Computed values

When a single In adatom on Cu(100) is calculated with r²SCAN+rVV10, the nearest-neighbor Cu distance at the saddle point of the minimum-barrier hop is 2.57 Å, the saddle-point height over the outermost atom of the clean surface, lowest-energy hopping path is 2.19 Å, the net Bader charge at the saddle point of the lowest-energy hopping path is 0.36 e and the magnitude of the adatom's Hirshfeld magnetic moment (spin only) at the easiest hop's transition state is 0.00 μB.